Computed values

1. Al (100) [Fm3̄m]/ThGe (100) [Fm3̄m] interface: r2SCAN+rVV10 work of separation 1.74 J/m², shortest distance across 2.53 Å, contact potential 0.551 eV
2. Ca₃SnO (100) [Pm3̄m]/Sr₄As₂O (001) [I4/mmm] heterojunction: r2SCAN+rVV10 with HSE06 band edges valence offset (film less substrate) 2.36 eV, conduction offset (film less substrate) 0.853 eV
3. PbTiO₃ (100) [Pm3̄m]/SnO (001) [P4/nmm] heterojunction: r2SCAN+rVV10 with HSE06 band edges valence offset (film less substrate) -1.15 eV, conduction offset (film less substrate) 1.32 eV
4. L12 ZrAl₃: r2SCAN bulk modulus 111 GPa
5. AlZr on amorphous ZrO2: r2SCAN (remark: a learned potential made the glass; this method failed a lab check: effective work function on HfO₂) effective work function 3.75 eV
6. 1L-CdI₂/1L-MgPSe₃: r2SCAN+rVV10 with HSE06 band edges (remark: this method failed a lab check: barrier for holes) hole barrier from the lower sheet into the upper 0.0727 eV
7. P6/mmm AlB2(10-12) on P4/mcc TaTe4(100): r2SCAN+rVV10 work of separation 0.946 J/m², shortest distance across 2.57 Å, contact potential -1.07 eV
8. Ga₀.₀₆₂₅Al₀.₉₃₇₅P/GaP interface, (001) orientation, at the in-plane lattice constant of GaP: HSE06 + spin-orbit coupling electron barrier from the first layer into the second 0.572 eV, hole barrier from the first layer into the second -0.557 eV, calculated first layer's gap 2.20 eV, calculated second layer's gap 2.22 eV
9. GaN with an amorphous Al₀.₉Mg₀.₁O₁.₄₅ overlayer: dielectric-dependent PBE0 (remark: a learned potential made the glass) calculated insulator gap 7.08 eV
10. GaN with an amorphous Si₀.₈Lu₀.₂O₁.₉ overlayer: r2SCAN with hybrid band edges (remark: a learned potential made the glass) hole barrier 1.86 eV
11. MoO₂ (100) [P4₂/mnm]/CdSe (101̄0) [P6₃mc] interface: r2SCAN+rVV10 (remark: this method failed a lab check: work of separation) work of separation 0.516 J/m²
12. Pnma LaGaO3(001) on I-42d CuInS2(110), fit 2: r2SCAN+rVV10 work of separation 1.27 J/m², shortest distance across 2.15 Å, interface dipole -0.650 eV